BaSiF6 (space group Fm-3m), +1.5% biaxial strain in the (001) plane by r2SCAN+D3(BJ) -> energy relative to the unstrained cell 3.418 meV/atom, mean in-plane stress, positive in tension 1.775 GPa
LaAuO2 (space group R-3m), +1% biaxial strain in the (0001) plane by DFT (r2SCAN) -> energy relative to the unstrained cell 1.903 meV/atom, mean in-plane stress, positive in tension 1.553 GPa
Ba4Ge3O10 (space group I4/mmm), +0.75% uniaxial strain along [110] by optPBE-vdW -> energy relative to the unstrained cell 0.466 meV/atom, uniaxial stress, positive in tension 1.660 GPa
ordered Mg0.5Zn0.5S (space group P3m1), +2% uniaxial strain along [1-100] by DFT (r2SCAN) -> energy relative to the unstrained cell 1.933 meV/atom, uniaxial stress, positive in tension 1.479 GPa
ordered MgSn0.5Ge0.5N2 (space group Pmn2_1), -1.5% uniaxial strain along [100] by DFT-PBEsol -> energy relative to the unstrained cell 2.136 meV/atom, uniaxial stress, positive in tension -3.593 GPa
ordered Ga0.6Al0.4As0.2Sb0.8 (space group Imm2), +1.5% uniaxial strain along [010] by DFT-PBEsol -> energy relative to the unstrained cell 1.566 meV/atom, uniaxial stress, positive in tension 1.206 GPa
zinc-blende AlP, +1% uniaxial strain along [110] by DFT (r2SCAN) -> energy relative to the unstrained cell 0.862 meV/atom, uniaxial stress, positive in tension 1.352 GPa
LaLuCu2O2Se2 (space group P4mm), +2% biaxial strain in the (100) plane by DFT-PBEsol -> energy relative to the unstrained cell 6.683 meV/atom, mean in-plane stress, positive in tension 3.188 GPa
Ag2CdGeTe2Se2 (space group C2), -0.75% biaxial strain in the (100) plane by DFT (r2SCAN) -> energy relative to the unstrained cell 0.440 meV/atom, mean in-plane stress, positive in tension -0.324 GPa
MgAlIn2 (space group I-4m2), +3% biaxial strain in the (001) plane, other dimensions held by DFT-PBEsol (remark: doubtful) -> energy relative to the unstrained cell 12.25 meV/atom
BaCaS2 (space group R-3m), +0.8% biaxial strain in the (0001) plane by LAK -> energy relative to the unstrained cell 1.013 meV/atom, mean in-plane stress, positive in tension 0.731 GPa
Zr2PbGeS6Se2 (space group Cm), +0.5% biaxial strain in the (100) plane by r2SCAN+D3(BJ) -> energy relative to the unstrained cell 0.309 meV/atom, mean in-plane stress, positive in tension 0.426 GPa